DFT results

[GGA-PBEsol] tetragonal LiLaW2O8 (lithium lanthanum tungstate) in I-4, No. 82, ε_biax = -3% in the (001) plane, all other strains zero: avg. NN distance rNN = 1.897 Å, smallest first-neighbour distance of tungsten = 1.796 Å, maximum distance from W to its first-shell neighbors = 1.799 Å
[PBE+D3(BJ)] SbTaSe4 in P-6m2, -3% biaxial strain in the (0001) plane, other dimensions held: avg. NN distance rNN = 2.677 Å, smallest first-neighbour distance of selenium = 2.592 Å, maximum distance from Se to its first-shell neighbors = 2.761 Å
[GGA-PBEsol] ScYO3 in R-3c, on the lattice of ScLuO3: avg. NN distance rNN = 1.986 Å, average of the 6 shortest interatomic distances from the Y site = 2.184 Å
[r²SCAN] orthorhombic Si8CGe7 in Amm2, No. 38, [100] axis strained by +2%, remaining dimensions unchanged: avg. NN distance rNN = 2.282 Å, smallest first-neighbour distance of silicon = 1.942 Å, maximum distance from Si to its first-shell neighbors = 2.426 Å
[GGA-PBE] AgCd2FeTe4 in Cm, +3% biaxial strain in the (001) plane, other dimensions held: avg. NN distance rNN = 2.747 Å, smallest first-neighbour distance of tellurium = 2.601 Å, maximum distance from Te to its first-shell neighbors = 2.933 Å
[GGA-PBEsol] tetragonal Cu2InSn in P4/mmm, No. 123, using the Ag2InSn cell parameters: avg. NN distance rNN = 3.045 Å, average of the 12 shortest interatomic distances from the Cu site = 3.061 Å
[r²SCAN] tetragonal GeSc2Se2Te2 in I-4m2, No. 119, ε_biax = +2% in the (001) plane, all other strains zero: avg. NN distance rNN = 2.773 Å, smallest first-neighbour distance of tellurium = 2.858 Å, maximum distance from Te to its first-shell neighbors = 2.951 Å
[GGA-PBE] orthorhombic Mg3SnO4 in Cmmm, No. 65, using the Mg3ZnO4 cell parameters: avg. NN distance rNN = 2.060 Å, average of the 6 shortest interatomic distances from the Sn site = 2.296 Å
[GGA-PBEsol] trigonal YLuO3 in P3m1, No. 156, using the LaLuO3 cell parameters: avg. NN distance rNN = 2.288 Å, average of the 7 shortest interatomic distances from the Y site = 2.414 Å
[r²SCAN] orthorhombic NiPtGeSi in Pmn21, No. 31, using the IrPtGeSi cell parameters: avg. NN distance rNN = 2.412 Å, average of the 10 shortest interatomic distances from the Ni site = 2.681 Å
[r²SCAN] orthorhombic TaWCr2P4 in Amm2, No. 38, +4.5% shear, axes [100] and [010]: avg. NN distance rNN = 2.348 Å, smallest first-neighbour distance of phosphorus = 2.317 Å, maximum distance from P to its first-shell neighbors = 2.536 Å
[GGA-PBE] rhombohedral Bi2FeAlO6 in R3, No. 146, [0001] axis strained by +3%, remaining dimensions unchanged: avg. NN distance rNN = 1.997 Å, smallest first-neighbour distance of iron = 1.949 Å, maximum distance from Fe to its first-shell neighbors = 2.257 Å
[r²SCAN] tetragonal ordered Si0.5Ge0.25Sn0.25 in P-4m2, No. 115, [001] axis strained by -3%, remaining dimensions unchanged: avg. NN distance rNN = 2.450 Å, smallest first-neighbour distance of tin = 2.541 Å, maximum distance from Sn to its first-shell neighbors = 2.541 Å
[rev-vdW-DF2] trigonal TiPtS2Se2 in P3m1, No. 156, using the SnPtS2Se2 cell parameters: avg. NN distance rNN = 2.503 Å, average of the 6 shortest interatomic distances from the Ti site = 2.557 Å
[rev-vdW-DF2] monoclinic PbV2O6 (lead metavanadate) in C2/m, No. 12, ε_biax = +1.5% in the (001) plane, all other strains zero: avg. NN distance rNN = 1.809 Å, smallest first-neighbour distance of vanadium = 1.647 Å, maximum distance from V to its first-shell neighbors = 1.695 Å
[r²SCAN] hunchunite (Au2Pb), -0.8% biaxial strain parallel to (001): avg. NN distance rNN = 2.986 Å, smallest first-neighbour distance of lead = 3.315 Å, maximum distance from Pb to its first-shell neighbors = 3.478 Å